Computed values

## a-In-Ga-O (cation ratio In:Ga = 1:1), O atom (bonded to 3 In at 2.07 to 2.16 Å), quenched sample no. 8, free of defects
HSE06 on r2SCAN geometries results
remark: such values missed their lab check; a learned potential made the glass; the sign means little, as η is near 1
quadrupole coupling C_Q of ¹⁷O: 3.15 MHz

## amorphous In-Ga oxide (In:Ga = 1:2), O atom (bonded to 1 In and 3 Ga; 2.77 Å from the defect) at interstitial H (charge -1; as H on metal; nearest metals Ga at 1.6 Å, In at 2.1 Å, Ga at 2.8 Å, Ga at 2.8 Å and Ga at 2.8 Å)
HSE06 on r2SCAN geometries results
remark: such values missed their lab check; a learned potential made the glass; usually not the lowest form at this charge
quadrupole coupling C_Q of ¹⁷O: -2.13 MHz

## a-Ga-Zn-O (cation ratio Ga:Zn = 1:5), O atom (bonded to 1 Ga and 3 Zn at 1.83 to 2.07 Å), quenched sample no. 3, free of defects
HSE06 on r2SCAN geometries results
remark: such values missed their lab check; a learned potential made the glass
quadrupole coupling C_Q of ¹⁷O: -2.85 MHz

## a-In-Ga-O (cation ratio In:Ga = 2:1), O atom (bonded to 3 In and 1 Ga; 2.90 Å from the defect) at an O vacancy holding two H (charge 0; as two H on metals; the missing O was bonded to 1 In and 2 Ga; nearest metals Ga at 2.0 Å, Ga at 2.1 Å, In at 2.4 Å, In at 2.9 Å and Ga at 3.6 Å)
HSE06 on r2SCAN geometries results
remark: such values missed their lab check; a learned potential made the glass; the sign means little, as η is near 1
quadrupole coupling C_Q of ¹⁷O: 3.44 MHz

## amorphous In-Ga-Zn-O (In:Ga:Zn = 5:1:3), O atom (bonded to 2 In and 2 Zn; to 3 In and 1 Zn without the defect; 3.35 Å from the defect) at an O vacancy with one H 3.7 Å away (charge +1; as H on metal; the missing O was bonded to 3 In and 1 Zn; the metals nearest to the vacant site are Zn at 1.6 Å, In at 2.1 Å, In at 2.6 Å, Zn at 3.0 Å and In at 3.0 Å)
HSE06 on r2SCAN geometries results
remark: such values missed their lab check; a learned potential made the glass
quadrupole coupling C_Q of ¹⁷O: 5.00 MHz

## a-In-Zn-O (cation ratio In:Zn = 1:3), O atom (bonded to 1 In and 3 Zn; 3.20 Å from the defect) at an O vacancy holding one H (charge +1; as H on metal; the missing O was bonded to 4 Zn; nearest metals Zn at 1.9 Å, Zn at 2.0 Å, Zn at 2.1 Å, Zn at 2.7 Å and Zn at 3.4 Å)
LAK on r2SCAN geometries results
remark: such values missed their lab check; a learned potential made the glass
quadrupole coupling C_Q of ¹⁷O: -1.78 MHz

## a-In-Zn-O (cation ratio In:Zn = 5:1), O atom (bonded to 3 In; 2.92 Å from the defect) at an O vacancy holding one H (charge +1; as H on metal; the missing O was bonded to 2 In and 2 Zn; nearest metals Zn at 1.9 Å, In at 2.2 Å, In at 2.3 Å, Zn at 2.7 Å and In at 3.8 Å)
LAK on r2SCAN geometries results
remark: such values missed their lab check; a learned potential made the glass
quadrupole coupling C_Q of ¹⁷O: 4.02 MHz

## a-Ga-Zn-O (cation ratio Ga:Zn = 1:2), O atom (bonded to 2 Ga and 1 Zn at 1.88 to 1.95 Å), quenched sample no. 5, free of defects
HSE06 on r2SCAN geometries results
remark: such values missed their lab check; a learned potential made the glass
quadrupole coupling C_Q of ¹⁷O: 5.05 MHz

## a-In-Ga-O (cation ratio In:Ga = 3:1), O atom (bonded to 2 In and 1 Ga at 1.81 to 2.13 Å), quenched sample no. 5, free of defects
r2SCAN meta-GGA results
remark: such values missed their lab check; a learned potential made the glass
quadrupole coupling C_Q of ¹⁷O: 5.15 MHz
field-gradient asymmetry η: 0.54

## amorphous In-Ga-Zn-O (In:Ga:Zn = 1:3:6), O atom (bonded to 4 Zn at 1.87 to 2.10 Å), quenched sample no. 8, free of defects
HSE06 on r2SCAN geometries results
remark: such values missed their lab check; a learned potential made the glass; the sign means little, as η is near 1
quadrupole coupling C_Q of ¹⁷O: -2.45 MHz

## amorphous In-Ga-Zn oxide (In:Ga:Zn = 1:1:4), O atom (bonded to 1 In, 1 Ga and 1 Zn; to 1 In, 1 Ga and 2 Zn without the defect; 3.19 Å from the defect) at an O vacancy with one H 3.0 Å away (charge -1; as H on metal; the missing O was bonded to 1 In and 2 Zn; the metals nearest to the vacant site are In at 1.5 Å, Zn at 1.7 Å, Zn at 2.6 Å, Ga at 3.1 Å and Zn at 3.1 Å)
HSE06 on r2SCAN geometries results
remark: such values missed their lab check; a learned potential made the glass; metals trap two of the electrons, and in HSE06 such forms are almost never as stable as charge +1
quadrupole coupling C_Q of ¹⁷O: 3.72 MHz

## amorphous In-Ga-Zn-O (In:Ga:Zn = 10:1:1), O atom (bonded to 3 In and 1 Ga; 2.89 Å from the defect) at interstitial H (charge -1; as H on metal; nearest metals In at 1.8 Å, Zn at 2.7 Å, In at 2.9 Å, In at 3.3 Å and Ga at 3.3 Å)
HSE06 on r2SCAN geometries results
remark: such values missed their lab check; a learned potential made the glass; the structure isn't a minimum in HSE06; usually not the lowest form at this charge
quadrupole coupling C_Q of ¹⁷O: -2.54 MHz

## amorphous In-Ga oxide (In:Ga = 1:5), O atom (bonded to 2 Ga at 1.79 to 1.80 Å), defect-free, quenched sample 3
r2SCAN meta-GGA results
remark: such values missed their lab check; a learned potential made the glass
quadrupole coupling C_Q of ¹⁷O: -6.95 MHz
field-gradient asymmetry η: 0.22

## amorphous In-Ga-Zn-O (In:Ga:Zn = 1:4:1), O atom (bonded to 2 Ga and 1 Zn at 1.87 to 1.94 Å), quenched sample no. 8, free of defects
HSE06 on r2SCAN geometries results
remark: such values missed their lab check; a learned potential made the glass
quadrupole coupling C_Q of ¹⁷O: 5.63 MHz

## amorphous In-Ga-Zn-O (In:Ga:Zn = 2:1:1), O atom (bonded to 1 Ga and 3 Zn; 2.64 Å from the defect) at an O vacancy with one H 2.1 Å away (charge -1; as H on metal; the missing O was bonded to 2 Ga and 1 Zn; the metals nearest to the vacant site are Ga at 1.6 Å, Zn at 1.9 Å, Ga at 1.9 Å, Ga at 2.7 Å and Zn at 3.4 Å)
r2SCAN meta-GGA results
remark: such values missed their lab check; a learned potential made the glass; it may ionize in a larger cell; metals trap two of the electrons, and in HSE06 such forms are almost never as stable as charge +1
quadrupole coupling C_Q of ¹⁷O: -2.50 MHz
field-gradient asymmetry η: 0.71

## amorphous Ga-Zn oxide (Ga:Zn = 2:1), O atom (bonded to 2 Ga and 1 Zn; 3.57 Å from the defect) at an O vacancy (charge +2; the missing O was bonded to 2 Ga and 1 Zn; nearest metals Ga at 1.9 Å, Ga at 2.2 Å, Zn at 2.5 Å, Ga at 3.4 Å and Ga at 3.5 Å)
HSE06 on r2SCAN geometries results
remark: such values missed their lab check; a learned potential made the glass
quadrupole coupling C_Q of ¹⁷O: 5.57 MHz